- an O vacancy with added 2 H near the interface of amorphous HfO2 on amorphous In2O3, 2.4 Å into the amorphous In2O3 from interface 1: hybrid DFT (HSE06) (remark: one site in one model; one charge is only metastable; the glass itself may hold the carrier; the passivant doesn't stay bonded at the defect; a nearby site is lower; a lower state of another sort isn't counted; this method missed its lab check) defect level (+4/+2) above EV of a-In2O3 2.22 eV